First-principles data

Within DFT-HSE06, interstitial Mo (Mo_i) in 3C-SiC (at the energy minimum of the migration path) (remark: not checked against measurements) is found to have a relaxation volume (charge 0) of 18.3 Å³.
Within DFT-r2SCAN, the C–N complex (C_O–N_O) in corundum (Al2O3) (lowest-energy configuration for each charge state) (remark: not checked against measurements) is found to have a relaxation volume (charge 0) of 6.6 Å³.
Within DD-r²SCAN, the S–Sn complex (S_O–Sn_Hf) in baddeleyite-type HfO2 (lowest-energy configuration for each charge state) (remark: not checked against measurements) is found to have a relaxation volume (charge +2, Fermi level at the valence band top) of 5.1 Å³, a relaxation volume (charge +2, Fermi level at the conduction band bottom) of 7.6 Å³, a slope of the formation energy with tensile biaxial strain in the (001) plane (charge +2, Fermi level at the valence band top) of -176 meV/% and a slope of the formation energy with tensile strain under uniaxial stress along [100] (charge +2, Fermi level at the valence band top) of 10 meV/%.
The Mg–Li complex (Mg_Si–Li_i) in quartz (SiO2) (space group P3_221, #154) (lowest-energy configuration for each charge state) was studied in DFT-HSE06 (remark: not checked against measurements), where its relaxation volume (charge -1, Fermi level at the valence band top) equals 25.2 Å³, its relaxation volume (charge -1, Fermi level at the conduction band bottom) equals 8.3 Å³, its slope of the formation energy with tensile biaxial strain in the (001) plane (charge -1, Fermi level at the valence band top) equals -122 meV/%, its slope of the formation energy with tensile strain under uniaxial stress along [100] (charge -1, Fermi level at the valence band top, minimum over orientations) equals -84 meV/% and its slope of the formation energy with tensile strain under uniaxial stress along [100] (charge -1, Fermi level at the valence band top, maximum over orientations) equals -10 meV/%.